r²SCAN+D3(BJ)-ATM predicts that KNaPH (space group P3m1) (remark: without LO-TO splitting) has a highest zone-center phonon frequency of 2218 cm⁻¹.
PBEsol gives Mg2CdZnTe4 (space group Amm2) a lowest optical phonon at the zone centre (negative if imaginary) of 28.71 cm⁻¹, a mean electronic relative permittivity of 7.101, a mean lattice thermal conductivity at 300 K of 5.063 W/(m K), a mean lattice thermal conductivity at 300 K with a single isotope of each element of 5.172 W/(m K) and a long-wavelength refractive index (mean over directions) of 2.665.
HSE06 predicts that ZnScS2 (space group R-3m) has a formation energy of -1.3 eV per atom.
PBEsol predicts that Zr3Rh6Fe2Co (space group C2/m) (remark: not the ground state) has a volume of 14 Å³ per atom.
r2SCAN predicts that BaCu2Ni (space group R3m) has a density of states within about 0.2 eV of the Fermi level of 0.547 states/eV per atom, a mean Fermi velocity of 4.948 10⁵ m/s, a Drude plasma energy (mean over directions) of 4.720 eV, a Drude plasma energy (in the basal plane) of 5.428 eV, a Drude plasma energy (along c) of 2.808 eV and a resistivity times mean free path, ρλ (mean over directions) of 13.11 10⁻¹⁶ Ω m².
r2SCAN gives Ba2PtAu (space group Amm2) (remark: doubtful: two programs disagree under PBEsol) a lattice constant b of 4.432 Å and a longest distance from Pt to its first shell of neighbours of 3.402 Å.
r2SCAN predicts that Hf5ZrO6 (space group P-6) (+1.5% shear strain between [1-100] and [0001]) (remark: without LO-TO splitting) has a highest zone-center phonon frequency of 552 cm⁻¹.
HSE06 gives FeRu3Ga12 (space group Amm2) a volume of 17 Å³ per atom.